crystal  symmetry  case  method  remark  result
K5CuSb2  R-3m  -1.2% biaxial strain in the (0001) plane  PBEsol  -  strain energy 1.458 meV atom⁻¹; half-trace of the in-plane stress tensor (compression negative) -0.573 GPa
WMoS4  P-6m2  +1% biaxial strain in the (0001) plane  PBE  doubtful: it includes the strain energy of another functional's geometry  strain energy -4.353 meV atom⁻¹
α-titanium  -  +5.4% shear strain between [0001] and [1-100]  MEAM (force field)  -  strain energy 7.140 meV atom⁻¹; shear component of the stress tensor 2.638 GPa
ScHfFe4  F-43m  +3% biaxial strain in the (110) plane, other dimensions held  PBEsol  doubtful  strain energy 26.10 meV atom⁻¹
Sc3Al2N5  R-3m  -4.5% biaxial strain in the (0001) plane  PBE  -  strain energy 75.14 meV atom⁻¹; half-trace of the in-plane stress tensor (compression negative) -28.13 GPa
MgZn2O3  Cmc2_1  -3% biaxial strain in the (001) plane  rigid-ion Morse (force field)  -  strain energy 12.55 meV atom⁻¹; half-trace of the in-plane stress tensor (compression negative) -5.950 GPa
β-silicon nitride  P6_3/m  +1% uniaxial strain along [0001], other dimensions held  non-SCC DFTB (tight binding)  -  strain energy 1.996 meV atom⁻¹; axial stress under uniaxial loading (tensile positive) 6.051 GPa
21R-SiC  R3m  +0.75% uniaxial strain along [0001]  EDIP (force field)  -  strain energy 0.743 meV atom⁻¹; axial stress under uniaxial loading (tensile positive) 3.056 GPa
polar orthorhombic hafnia  Pca2_1  +1% biaxial strain in the (001) plane  SevenNet-0 (machine-learned potential)  -  strain energy 2.951 meV atom⁻¹; half-trace of the in-plane stress tensor (compression negative) 4.112 GPa
K6Si2O7  P2_1/c  +1.5% biaxial strain in the (100) plane  r²SCAN  -  strain energy 1.753 meV atom⁻¹; half-trace of the in-plane stress tensor (compression negative) 1.251 GPa
Ba3ZrTi2O9  P4mm  +0.75% biaxial strain in the (001) plane  rigid-ion Morse (force field)  doubtful  strain energy 1.375 meV atom⁻¹; half-trace of the in-plane stress tensor (compression negative) 2.133 GPa
InGa2AlO6  Cm  +1% uniaxial strain along [010]  LDA  doubtful: it includes the strain energy of another functional's geometry  strain energy 1.641 meV atom⁻¹
Sn3CdO4  C2/m  +3.6% biaxial strain in the (001) plane  rev-vdW-DF2  -  strain energy 14.88 meV atom⁻¹; half-trace of the in-plane stress tensor (compression negative) 3.806 GPa
SnGe2STe2  Cm  -1% uniaxial strain along [010]  MACE-MPA-0 (machine-learned potential)  -  strain energy 0.304 meV atom⁻¹; axial stress under uniaxial loading (tensile positive) -0.343 GPa
Mo4SSe4Te3  P3m1  +3% biaxial strain in the (0001) plane, other dimensions held  r2SCAN+rVV10  -  strain energy 23.56 meV atom⁻¹; half-trace of the in-plane stress tensor (compression negative) 5.396 GPa
orthorhombic calcium chloride  Pnnm  -1% biaxial strain in the (100) plane  PBEsol  -  strain energy 1.030 meV atom⁻¹; half-trace of the in-plane stress tensor (compression negative) -0.356 GPa